Calculated properties

Formula & Symmetry & System & Method & Remark & Result \\
\hline
triclinic CsLiCdO2(010) surface & P-1 & 16.9 Å thick layer & DFT-r2SCAN & - & VBM depth below vacuum 3.77 eV \\
trigonal Zr5TiN6 & P-3m1 & Hf at the Ti position, 1 in every 4 substituted & HISS & - & near-Fermi-level density of states (DOS, window half-width ≈ 0.4 eV) 0.269 states/eV per atom \\
Ta2NbCo2Cu & I4/mmm & - & DFT-r2SCAN & - & formation energy per atom 0.05 eV per atom \\
monoclinic Cu2HgSnS2Te2 & C2 & neutral missing Hg atom, 32 atoms per supercell & DFT-HSE06 & doubtful: the run may have ended in a false, metastable or unconverged electronic or spin state & near-Fermi-level density of states (DOS, window half-width ≈ 0.4 eV) 0.316 states/eV per atom \\
Zr4NiGa & P4/mcc & - & r2SCAN+rVV10 & - & formation energy per atom -0.40 eV per atom \\
orthorhombic Pd3S & Cmcm & P at the S position, P doping level: 12.5% & DFT-HSE06 & - & near-Fermi-level density of states (DOS, window half-width ≈ 0.4 eV) 0.308 states/eV per atom \\
La7BiSb2N2 & I4/mmm & - & DFT-r2SCAN & - & a 5.043 Å; c-axis lattice parameter 26.85 Å \\
ZrVMoGe2 & Pmc21 & - & DFT-PBEsol & - & bulk elastic modulus 175 GPa \\